DFT results

Task: estimate the harmonic transition-state theory on RPBE//rev-vdW-DF2 result for the reaction SiI* → I* + Si* on Si/Ti-terminated C54-TiSi2(131) (axes a < b < c).
Answer: log10 of the backward rate constant in s⁻¹ (300 °C, per site at unit coverages) -0.4

Q: What does PBEsol + defect scattering theory give for off-center O on the Pt site in PtSi (Pnma, no. 62) (remark: not checked against measurements; the crystal distorts easily, so it may depend on the cell)?
A: The residual resistivity in the dilute limit (averaged over directions) is 35.6 μΩ cm per at.%, the residual resistivity in the dilute limit (along a) is 29.8 μΩ cm per at.%, the residual resistivity in the dilute limit (along b) is 34.2 μΩ cm per at.% and the residual resistivity in the dilute limit (along c) is 42.8 μΩ cm per at.%.

Q: What does RPBE//rev-vdW-DF2 give for C-covered NiSi₂(111) surface with Si termination (atomic C adlayer) (1.15 nm² cell) (remark: not checked against measurements; the surface itself rearranges; lies above a mixture of thinner and denser layers in rev-vdW-DF2; may be far too high, as forms that rebuild the surface were set aside)?
A: The mean formation energy per adsorbate (5.2 per nm², against CH4(g) and H2(g)) is 3.00 eV.

Task: estimate the r²SCAN+rVV10 result for a gain peak (mostly the Si-H stretch of SiH bonded to Si) in the infrared difference spectrum (after less before, reacting groups only, field normal to the surface, 20 cm-1 line width) of the step SiH3* → SiH* + H2(g) (at two bonded surface atoms (Si-SiH3 and Si-H)) on otherwise hydrogen-covered silicon (110) face (1.3 nm² cell) (remark: not checked against measurements; this method's intensities are noisy on Si and Ge, and weak ones by twofold or more; the product may have lower forms).
Answer: infrared intensity gained (per cell, as that of one line of the same height) 4.8 km/mol